First-principles data

[r2SCAN+rVV10] Cl-terminated (-111) surface of monoclinic HfO2 with 9.2 Cl atoms per nm², top Hf atom (originally bonded to 4 O and 3 Cl) carrying 1 PEt3, lateral cell area of 1.31 nm² (remark: a state may be metastable; includes the strain of a crowded layer): Bader atomic charge of Hf = 2.44 e, total Bader charge on the ligands = 0.22 e, Δz(Hf), outward positive = 2.81 Å, shortest bond distance from the Hf atom to the surface = 2.07 Å, number of surface bonds retained by the Hf atom = 3
[DFT (r2SCAN)] amorphous phase of In-Ga-Zn-O with 5:1:6 cation stoichiometry, Ga atom (bonded to 4 O; 2.88 Å from the defect) at an O vacancy holding one H (charge +1; as H on metal; the missing O was bonded to 1 In, 1 Ga and 2 Zn; nearest metals Zn at 1.9 Å, In at 2.0 Å, Ga at 2.9 Å, Zn at 3.5 Å and Zn at 3.6 Å) (remark: not checked against measurements; a learned potential made the glass; includes a lasting rearrangement of the glass; without the cell's charged background, about 0.2 eV higher per unit of positive charge; with the core hole its sign may differ): initial-state Ga 1s core-level shift (CLS) from the mean Ga binding energy in the defect-free film = 0.04 eV, initial-state Ga 1s core-level binding energy shift relative to the same atom in the defect-free structure = 0.21 eV
[DFT (r2SCAN)] asymmetric Σ3 [1-10] tilt grain boundary with (11 11 -7)/(-1 -1 17) boundary planes in fcc Cu: minimum Cu-Cu internuclear distance = 2.38 Å
[DFT (r2SCAN)] Sn2Al2Ba3 (space group Immm, no. 71), r2SCAN-relaxed structure, a < b < c: (ρ₀λ)_a, constant mean free path = 30.2 ×10⁻¹⁶ Ω m², ρ₀λ product along b (constant mean free path approximation) = 45.2 ×10⁻¹⁶ Ω m², ρ₀λ product along c (constant mean free path approximation) = 407 ×10⁻¹⁶ Ω m², resistivity × mean free path (constant MFP, based on direction-averaged conductivity) = 52.0 ×10⁻¹⁶ Ω m²
[PBEsol (partly with r2SCAN force constants) + T-matrix and Boltzmann transport] c-boron nitride, arsenic interstitial, charge state +3, free-carrier scattering neglected, defect concentration 1 × 10²⁰ cm⁻³ (remark: the same calculation in r2SCAN missed its lab check on dopants that give free carriers; the defect's scattering is probably a little low): kL (T = 200 K) = 355 W/(m·K), kL (T = 400 K) = 200 W/(m·K), kL (T = 600 K) = 178 W/(m·K)
[HSE06 on r2SCAN geometries] amorphous phase of In-Ga-Zn-O with 4:2:3 cation stoichiometry, O atom (bonded to 3 In and 1 Ga; 3.29 Å from the defect) at interstitial H (charge -1; as a hydroxyl; nearest metals Zn at 2.4 Å, Zn at 2.6 Å, Ga at 2.7 Å, In at 2.8 Å and In at 2.8 Å) (remark: such values missed their lab check; a learned potential made the glass; metals trap two of the electrons, and in HSE06 such forms are almost never as stable as charge +1): C_Q(¹⁷O) = -3.13 MHz
[r2SCAN+rVV10] a free-standing (111) film of 5 cation layers cut from non-polar orthorhombic (Pbcn) ZrO2, indexed on a 5.0 × 5.6 × 5.2 Å cell, with 2 × (O replaced by NH) on each face per 48 Å² cell (remark: not checked against measurements; the Pbcn crystal isn't quite a minimum; it may have no barrier to the lower form; only metastable): E_surf (mean of both faces, relative to the crystal and free NH3 and H2O at 0 K) = 2.36 J/m2, formation energy relative to bulk monoclinic P21/c and gas-phase NH3 and H2O at 0 K = 853.3 meV per cation, ΔE_rxn of the bare slab with NH3, evolving H2O, per O exchanged for NH (negative if exothermic) = 1.246 eV, relative energy (vs. this slab's lowest-energy structure found) = 136 meV per cation
[rev-vdW-DF2] Ir 2-atom cluster on α-cristobalite SiO2(101) with 4.9 F per square nanometre, no reaction with the surface (remark: the same calculation in r2SCAN+rVV10 missed its lab check; rests on an intact structure that is metastable against reacting with the surface): energy of the heaped or upright form less the flat-lying form = 0.05 eV
[rev-vdW-DF2] an adlayer of atomic F on Si-terminated TaSi2(10-12), 1.53 nm² cell (remark: not checked against measurements; the surface itself rearranges; at best metastable in rev-vdW-DF2; may be far too high, as forms that rebuild the surface were set aside): ΔEf per adsorbate at 21.0 nm^-2 vs. F2(g), mean = -3.73 eV
[HISS] N_O in amorphous In-Ga oxide (In:Ga = 2:1), O site with d(O–Ga) = 1.81 Å and d(O–In) = 2.14, 2.28 Å in the defect-free cell (remark: a learned potential made the glass; not checked against measurements, and a related check on crystals missed; one site in one model): transition level (-/+) below Ec = 1.08 eV, transition level (-/+) above Ev = 2.51 eV
[RPBE//rev-vdW-DF2] CH3C(CH2)CH3 adsorbed on N-terminated ε-TaN(10-11) (remark: the same calculation in rev-vdW-DF2 missed its lab check): adsorption energy, with more negative values meaning stronger binding = -0.57 eV, energy of formation from CH4(g) and H2(g) = 3.11 eV
[r2SCAN+rVV10] Ag_4 cluster on TiN(111) with F at 100% of the next-layer N sites, most stable three-dimensional or standing geometry (remark: an idealized termination): minimum Ag–Ag distance within the cluster = 2.59 Å, closest contact with a surface F atom = 2.57 Å, cluster charge by Bader (QTAIM) partitioning = 0.22 e, cluster net spin magnetic moment from Hirshfeld analysis = 0.0 μ_B, binding energy of the cluster to the surface, relative to the free cluster in the same frozen geometry (positive if bound) = 0.71 eV
[RPBE ΔSCF on r2SCAN+rVV10 geometries] bare C54-phase TiSi2(001), Xe atom (bonded to Ti of the surface) of reacted XeF2 (split into Xe (on Ti) and 2 × F (on Ti)), adsorbed at an areal density of 0.64/nm² (remark: its lab check passed, but had no case like this; the thin slab distorts; the surface is metastable, as it has a lower form; other products may be lower): Xe 3d5/2 binding energy (referenced to the Fermi level, calibrated to one measured line) = 671.07 eV
[r2SCAN+rVV10 with PBEsol's Born charges and ε∞] Be/W co-substituted rutile TiO2 (1 Be and 1 W per 8 f.u., each replacing one Ti), minimum-energy configuration among those tried, relaxed to σ = 0, SG P1, ideal rutile axes a ≤ b, one domain, 0 K, constant strain (remark: this method missed its lab check; the rutile cell is partly reconstructed; the cell is polar, so this may be a frozen ferroelectric's response; undoped rutile TiO2 comes out much too soft): large-signal permittivity along b over ±1 MV/cm = 64.1, induced polarisation along the b axis at 1 MV/cm, in the stiffer sense = 5.57 μC/cm², stored energy density at 1 MV/cm along the b axis for the stiffer field polarity = 2.78 J/cm³, induced polarisation along the b axis at 1 MV/cm (softer polarity) = 5.60 μC/cm², stored energy density ∫E dP from 0 to 1 MV/cm along b, on the softer side of the P–E curve = 2.80 J/cm³
[DFT (r2SCAN)] silicon (Si), germanium–vacancy pair, total spin moment of 1 μB in the +1 charge state and 0 μB in the 0 charge state (remark: the spin is unsure; a lower electronic state was found; from an extrapolated curve; such values missed their lab check): lattice relaxation energy in charge state +1, starting from the relaxed structure of charge state 0 = 0.21 eV, Huang-Rhys parameter for charge state +1, from the relaxed geometry of charge state 0 = 17
[optB88-vdW on rev-vdW-DF2 geometries] pristine (110) facet of W, ordered monolayer of the phosphonic acid C8H19O3P (R-PO(OH)2 → RPO3H* + ½ H2, R = octyl) (remark: this kind of calculation missed its lab check): most stable coverage by energy per molecule (among 3.54, 4.04 and 4.72) = 4.72 molecules/nm²